Computed values

HfS2 (P-3m1) with 11.1% of the Hf sites occupied by V (1.7×10²¹ cm⁻³), layered bulk, periodic dopants (q = 0), undoped r2SCAN+rVV10 cell, w/o SOC
functional: r²SCAN on r²SCAN+rVV10 geometries
remark: not checked against measurements; the valence band edge is ill-defined
ε̄_d(min) − EV of the V d level in the conduction band, minority spin: 1.99 eV
onset of the minority-spin V d-derived conduction-band states above the VBM: 1.16 eV
maximum energy of the minority-spin V d level within the conduction band above the VBM: 3.12 eV
electron filling of the minority-spin vanadium d level within the conduction band: 0.0 %
share on V of the minority-spin V d level in the conduction band: 51 %